[HSE] Si, interstitial Cl (Cl_i), charge 0, spin 1/2, about C2 symmetry, nucleus: Cl with 2 Si at 2.17 Å, part of the defect, 2.17 Å from the atom with the most spin (remark: the cell is far too small for this state; sensitive to the k-mesh; the isotropic part lacks core polarization; in a test radical the isotropic part was over 25% off the all-electron value): smallest-magnitude principal component of A(³⁵Cl) = 41.2 MHz, intermediate-magnitude principal value of the ³⁵Cl hyperfine tensor = 44.8 MHz, largest-magnitude principal value of the ³⁵Cl hyperfine tensor = 45.2 MHz